First-principles data

O on N's site near the interface of SiO2 on Si3N4, 0.4 Å into the amorphous Si3N4 from interface 2, at a site bonded to 3 Si
functional: HISS
remark: one site in one model; shallow levels aren't counted
stable charge across the gap of amorphous Si3N4: 1 e